Crystal & Symmetry & System & Method & Result \\
\hline
Zr$_3$SeS & Cmcm & - & PET-OMat-S (machine-learned potential) & lowest optical phonon frequency at Γ (imaginary shown as negative) 77.63 cm⁻¹ \\
Mg3TaN3 & Cmcm & +2% biaxial strain in the (100) plane, other dimensions held & PBEsol & lowest optical phonon frequency at Γ (imaginary shown as negative) 45.39 cm⁻¹ \\
BaSrMgB2S6 & Cm & -2% biaxial strain in the (100) plane & PBEsol & lowest optical phonon frequency at Γ (imaginary shown as negative) -56.24 cm⁻¹; one-third of the trace of the high-frequency dielectric tensor 5.460; long-wavelength refractive index n$_∞$ averaged over polarisation directions 2.337 \\
CdSiN2 & I-42d & at 4 GPa & PET-OMAD-S+D3(BJ) (machine-learned potential) & lowest optical phonon frequency at Γ (imaginary shown as negative) 104.2 cm⁻¹; average lattice thermal conductivity at room temperature 27.74 W/m·K; 300 K lattice thermal conductivity (LTC) transverse to the c axis 29.17 W/m·K; c-axis κ$_{lat}$ at room temperature 24.87 W/m·K; directionally averaged lattice thermal conductivity at room temperature without isotope scattering 29.54 W/m·K \\